Computed values

With GGA-PBEsol, we obtain for the (11-20) surface of TaSnS2 [P6_3/mmc, #194] (slab thickness = 6.6 Å) a nearest-neighbor distance averaged over all atoms of 2.483 angstrom, a height difference between the highest and lowest nuclei in the film of 5.059 angstrom and a shortest interatomic distance of 2.351 angstrom.
With PBE+D3(BJ), we obtain for an atomically thin sheet of NbSnSe2Te2 [P2/m, #10] (2L) a nearest-neighbor distance averaged over all atoms of 2.671 angstrom, a distance between the outermost atomic planes of 9.788 angstrom and an average spacing between adjacent layers of 6.237 angstrom.